Simulation summary

When the N_O defect in a-In-Ga-Zn-O with a cation ratio of In:Ga:Zn = 2:2:1 (O site, d(O–Ga) = 1.83, 1.87 Å and d(O–In) = 2.19 Å in the pristine structure, EF = E_CBM, chemical potentials from ½N2 and ½O2) is calculated with HSE (remark: a learned potential made the glass; not checked against measurements, and a related check on crystals missed; one site in one model), the formation energy in charge state +1 is 5.95 eV and the formation energy in charge state -1 is 4.32 eV.